DFT results

NdSmN2 (R-3m, #166) was studied in HSE06 (remark: 4f levels left out), where its calculated least direct gap equals 0.72 eV. NbSe2ICl (P-1) was studied in HSE06, where its calculated least direct gap equals 1.95 eV. Within HSE06, Hg3SnF6 (C2/m, #12) is found to have a calculated least direct gap of 3.18 eV. Within HSE06, CaTiTeO6 (Pc, #7) is found to have a calculated least direct gap of 3.67 eV. Within HSE06, LuSF (P4/nmm, #129) is found to have a calculated least direct gap of 2.35 eV. Li2MnBeP2 (P4/nmm, #129) was studied in HSE06, where its calculated least direct gap equals 2.01 eV. MgBe2N2 (P-3m1) was studied in HSEsol, where its calculated least direct gap equals 6.76 eV and its density equals 3.15 g/cm³. Within HSE06, SrPdO2 (P4/mmm, #123) is found to have a calculated least direct gap of 1.86 eV, a density of 6.68 g/cm³ and an energy above competing phases of 65 meV/atom.